Compound  Space group  expt.  Theory  Result
MgV4O10  Amm2  -  r²SCAN+U  average volume per atom 13.5 Å³/atom
fergusonite holmium orthotantalate (010) surface  C2/c  -  r2SCAN  surface energy per unit area 0.83 J/m^2
Y$_3$Se$_4$  R3m  -  vdW-DF-cx  magnetization M 0.00 μ_B/atom
triiodoborane  P6$_3$/m  density 3.96 g/cm³ (298 K)  rev-vdW-DF2  ρ$_{calc}$ 4.31 g/cc
monoclinic Cu$_2$SiS$_3$  Cc  -  r2SCAN  average volume per atom 17.4 Å³/atom
Sc$_3$Bi$_2$Te  I4/mmm  -  r2SCAN  average volume per atom 26.6 Å³/atom
Ag$_5$Cr$_2$F$_{12}$  C2/m  -  r²SCAN with the gap of HSE06, with independent particles  thin-film extinction coefficient (k) at λ = 193 nm 0.25; film refractive index at 193 nm 1.64
Ho2SiI2  R-3m  -  HSE06+D3  κ$_L$ along a at 300 K (HSE06, BTE) 8.02 W/m·K; b-axis lattice thermal conductivity at 300 K (HSE06, phonon BTE) 8.02 W/m·K; κ$_L$,c (300 K, BTE, HSE06) 1.75 W/m·K; four-phonon scattering rate normalized to the total rate for heat-carrying phonons at 300 K (BTE at the HSE06 level) 12.7 %; κ$_L$ along the highest-κ$_L$ direction (BTE, HSE06, 300 K) 8.02 W/m·K; phonon mean free path at 50% cumulative lattice thermal conductivity at 300 K (BTE, HSE06) 29.5 nm